Calculated properties

Task: estimate the r²SCAN result for PrAlSi (I4_1md).
Answer: transmittance of daylight through a film 10 nm thick 25 %, plasmonic quality −ε1/ε2 at 633 nm 0.00, reflectance at 633 nm 54 % and contrast of the reflectance between polarisations at 633 nm 3 points

Task: estimate the r²SCAN result for Sr5Sn3 (I4/mcm).
Answer: transmittance of daylight through a film 10 nm thick 21 %, plasmonic quality −ε1/ε2 at 633 nm 0.00, reflectance at 633 nm 50 %, contrast of the reflectance between polarisations at 633 nm 1 points, mean ε2 of the transitions between bands from 800 to 2500 nm 7.9 and mean absorption of a small sphere in water from 700 to 1350 nm 3.24 μm² per μm³

Q: What does r2SCAN+rVV10 give for Si2TeS (Pm)?
A: The transmittance of daylight through a film 10 nm thick is 17 %, the plasmonic quality −ε1/ε2 at 633 nm is 0.00, the reflectance at 633 nm is 58 %, the contrast of the reflectance between polarisations at 633 nm is 10 points, the mean ε2 of the transitions between bands from 800 to 2500 nm is 12.9 and the mean absorption of a small sphere in water from 700 to 1350 nm is 2.4 μm² per μm³.

Task: estimate the r2SCAN+rVV10 result for Hg5Te4Se (R3m).
Answer: transmittance of daylight through a film 10 nm thick 37 %, plasmonic quality −ε1/ε2 at 633 nm 0.00, reflectance at 633 nm 40 %, contrast of the reflectance between polarisations at 633 nm 1 points and redness a* less yellowness b* -6.2

Task: estimate the r²SCAN result for CaSb3O6 (R-3).
Answer: transmittance of daylight through a film 10 nm thick 84 %, plasmonic quality −ε1/ε2 at 633 nm 0.00, reflectance at 633 nm 15 % and contrast of the reflectance between polarisations at 633 nm 4 points

Q: What does r²SCAN give for La2BiN (P4/nmm)?
A: The transmittance of daylight through a film 10 nm thick is 39 %, the plasmonic quality −ε1/ε2 at 633 nm is 0.00, the reflectance at 633 nm is 36 % and the contrast of the reflectance between polarisations at 633 nm is 4 points.